loss of one F atom from adsorbed MoF5 to the Mo(110) surface, leaving MoF4* and F*, at a silicon precoverage of 10.7 atoms per nm², A = 1.12 nm² / rev-vdW-DF2 / molybdenum-fluorine distance in the activated complex (bond being broken): 3.23 Å / absolute value of the transition-state imaginary frequency, frozen slab: 26 cm⁻¹ / total net Bader charge of the adsorbed species in the TS geometry: -1.57 e / ZPE correction to the forward barrier: 0.00 eV
the reaction Mo((CH3)3CN)2(N(CH3)2)2* → Mo((CH3)3CN)(N(CH3)2)2* + (CH3)3CN* on Si-terminated tetragonal MoSi2(112) precovered with 19.4 Mo per nm², 1.65 nm² cell / harmonic transition-state theory on optB88-vdW//rev-vdW-DF2 (remark: the same calculation in rev-vdW-DF2 missed its lab check on clean surfaces' barriers; an adsorbed state may be short-lived; only an estimate, as no saddle converged; may be too fast, as any rise to the separated fragments isn't counted) / log10(k_f/s⁻¹) at 200 °C: 11.3 / log10(k_f/s⁻¹) at 300 °C: 11.8 / log10(k_f/s⁻¹) at 400 °C: 12.2
gaseous AsH2(SMe), name: (methanethiolato)arsine / binary-encounter-Bethe (BEB) theory on G0W0 levels//ωB97X-D3(BJ) (remark: not checked against measurements) / position of the maximum in the electron ionisation cross-section: 61 eV
GaN, complex of a substitutional Sn impurity at the Ga site and H in an interstitial position, charge +1, spin 1/2, about Cs symmetry, nucleus: N with 1 H at 1.03 Å and 3 Ga at 1.97 Å, 2.54 Å from the atom with the most spin / DFT-HSE06 (remark: this charge is never the stable one) / p-orbital spin population in the atom's PAW sphere: 0.029 electrons